First-principles data

Calculations on SnVO<sub>2</sub> (P2<sub>1</sub>/c) with r²SCAN+U+rVV10 (remark: the magnetic order is undecided) yield a largest atomic moment of 1.50 μB, a magnetisation of 0.00 T, a size of the spin polarisation at Fermi level of 0.00 % and a lead of parallel spins over the best other order of -3 meV per magnetic atom.

With r²SCAN, we obtain for YRh(BO<sub>3</sub>)<sub>2</sub> (P-3) a net magnetic moment of 0.00 μB per atom.

With r²SCAN+rVV10, we obtain for AgCu2PO4 (P-42c) a volume of 11.8 Å³ per atom.

With r²SCAN+rVV10, we obtain for GeV2S7 (P1) a formation energy of -0.72 eV per atom.